First-principles data

[PBE] Ta3Rh4Sn (P4/mmm): formation energy = -0.4 eV/atom
[r2SCAN] KRuP (P4/nmm): formation energy = -0.7 eV/atom
[r2SCAN+U+rVV10] Rb2CrCl4 (I4/mmm): formation energy = -1.9 eV/atom
[r2SCAN] TlAgCa2O4 (Cmmm): formation energy = -1.9 eV/atom
[r2SCAN+rVV10] Cs2HfBi2 (Ibam): formation energy = -0.5 eV/atom
[r2SCAN] Sc2HgAl (Fm-3m): formation energy = -0.4 eV/atom
[r2SCAN] EuSeO3 (P-1): formation energy = -2.0 eV/atom
[r2SCAN] Fe2Co4GaSi (R-3m): formation energy = -0.4 eV/atom